compound	space group	functional	result
CoTaTe3	P21/m	r2SCAN+rVV10	average QTAIM atomic volume of Co 13.4 Å³; average QTAIM atomic volume of Ta 15.0 Å³; average QTAIM atomic volume of Te 33.6 Å³
NaHgBr<sub>3</sub>	P-1, triclinic	r2SCAN+rVV10	average QTAIM atomic volume of Na 9.8 Å³; average QTAIM atomic volume of Hg 22.9 Å³; average QTAIM atomic volume of Br 38.7 Å³
RaB<sub>4</sub>S<sub>7</sub>	Pmn2<sub>1</sub>, orthorhombic	r2SCAN	average QTAIM atomic volume of Ra 27.8 Å³; average QTAIM atomic volume of B 3.9 Å³; average QTAIM atomic volume of S 23.2 Å³
Mn<sub>3</sub>Pd<sub>2</sub>Au	P4/mmm, tetragonal	r2SCAN	average QTAIM atomic volume of Mn 11.6 Å³; average QTAIM atomic volume of Pd 18.2 Å³; average QTAIM atomic volume of Au 20.4 Å³
Ca6Pd2Si	P-62m	r2SCAN	average QTAIM atomic volume of Ca 16.7 Å³; average QTAIM atomic volume of Pd 48.7 Å³; average QTAIM atomic volume of Si 49.6 Å³
CuSe	P63mc	r2SCAN	average QTAIM atomic volume of Cu 14.2 Å³; average QTAIM atomic volume of Se 26.1 Å³
Fe3Ir3Si2	R3m	r2SCAN	average QTAIM atomic volume of Fe 9.7 Å³; average QTAIM atomic volume of Ir 17.6 Å³; average QTAIM atomic volume of Si 10.1 Å³
KLi2PbF8	P-1	r2SCAN	average QTAIM atomic volume of K 19.8 Å³; average QTAIM atomic volume of Li 3.2 Å³; average QTAIM atomic volume of Pb 12.8 Å³; average QTAIM atomic volume of F 16.0 Å³